First-principles data

Mo2SSe2Te [P3m1, No. 156] by HSE06 → theoretical min. direct gap 1.036 eV
BaSnZr2O6 [Amm2, No. 38] by SCAN → theoretical min. direct gap 3.849 eV
GeCl2Br2 [C2/c, No. 15], at 3 GPa by LDA → theoretical min. direct gap 3.004 eV
C10H8Br2Cl2Sb2Pt [P-1] by rVV10 → theoretical min. direct gap 0.320 eV
Hg6S5Se [P31m, No. 157], in the Cd6S5Se lattice by B3PW91 → theoretical min. direct gap 0.731 eV
B7NP6 [I-4m2, No. 119], (001) biaxial strain, ε∥ = +3%, ε⊥ = 0 by HSE06 → theoretical min. direct gap 1.420 eV
C28H26Si2 [P-1, No. 2] by LDA → theoretical min. direct gap 1.034 eV
In2GaAlO6 [Cm], +0.5% biaxial strain in the (010) plane by PBE0@PBE → theoretical min. direct gap 4.195 eV
rhombohedral S [R-3], -2.25% biaxial strain in the (11-20) plane by GW (G0W0@PBEsol) → theoretical min. direct gap 3.768 eV, median ħω of optical transitions 7.729 eV
InAlPSb [P-4m2, No. 115] by rSCAN → theoretical min. direct gap 0.521 eV
H-type lanthanum pyrosilicate, under uniaxial strain of +1.5% in the [010] direction, other dimensions fixed by TM → theoretical min. direct gap 4.940 eV
Na4CdAs2 [R-3m, No. 166] by GW (G0W0@HSE06) → theoretical min. direct gap 1.775 eV